{"formula": "K2InBiI6", "sg": "R3", "xc": "PBEsol", "electron effective mass [m₀]": 0.29}
{"formula": "Pb2CdSSe2", "sg": "I4mm", "case": "biaxial ε∥ = +0.8%, (001) plane", "xc": "r2SCAN", "mean atomic volume [Å3/atom]": 26.9}
{"formula": "CsMg3ZnPAs2", "sg": "Pmm2", "case": "biaxial ε∥ = -1.5%, (010) plane", "xc": "r2SCAN+rVV10", "absorption edge at α = 10 μm⁻¹ [eV]": 2.729, "reflectance at 589 nm [%]": 27.61, "index of refraction n for 589 nm light": 3.207, "extinction coefficient k at 589 nm": 0.146, "index of refraction n for 193 nm light": 1.190, "extinction coefficient k at 193 nm": 2.129}
{"formula": "zinc hexafluorogermanate", "sg": "P-31c", "xc": "SevenNet-0 (machine-learned potential)", "mean atomic volume [Å3/atom]": 12.5}
{"formula": "Fe5Co2Pt", "sg": "R3m", "case": "+4.5% biaxial strain in the (0001) plane", "xc": "EAM (force field)", "mean atomic volume [Å3/atom]": 12.3}
{"formula": "LaAlGeN2O2", "sg": "P3m1", "xc": "MACE-MPA-0 (machine-learned potential)", "mean atomic volume [Å3/atom]": 14.9}
{"formula": "Fe3Au8", "sg": "C2/m", "xc": "PBEsol", "enthalpy of formation [eV per atom]": 0.12}
{"formula": "InC4S2F2", "sg": "P-1", "xc": "rev-vdW-DF2", "density of electronic states g(E) within roughly 0.4 eV on either side of the Fermi level [states/eV per atom]": 0.119}
{"formula": "TaNb2W4Ru", "sg": "R-3m", "xc": "PBEsol", "enthalpy of formation [eV per atom]": -0.02}
{"formula": "ZnIn3AsSe4", "sg": "P1", "case": "P1 order with 39% unlike pairs", "xc": "PBEsol", "total energy minus that of the P1 configuration in which 50% of pairs are unlike [meV/atom]": 9.596}
{"formula": "HfTaSTe3", "sg": "P3m1", "xc": "HSE06+D3(BJ)", "enthalpy of formation [eV per atom]": -0.82}
{"formula": "In2Al2NAs3", "sg": "P-4m2", "xc": "r2SCAN", "mean atomic volume [Å3/atom]": 22.0}
{"formula": "Ga2AlB2N5", "sg": "R3m", "xc": "PBEsol", "absorption edge at α = 10 μm⁻¹ [eV]": 4.440, "reflectance at 589 nm [%]": 16.89, "index of refraction n for 589 nm light": 2.395, "extinction coefficient k at 589 nm": 0.000, "index of refraction n for 193 nm light": 2.953, "extinction coefficient k at 193 nm": 0.677}
{"formula": "LuMg2La", "sg": "Fm-3m", "xc": "r2SCAN", "mean atomic volume [Å3/atom]": 28.5}
{"formula": "Ti2WPt3", "sg": "P3m1", "xc": "r2SCAN", "remark": "doubtful: the average over energy may be far from the value at the Fermi level itself, and can even change the other way", "density of electronic states g(E) within roughly 0.2 eV on either side of the Fermi level [states/eV per atom]": 0.696}
{"formula": "Pt3AuSn8", "sg": "R-3", "xc": "r2SCAN", "enthalpy of formation [eV per atom]": -0.29}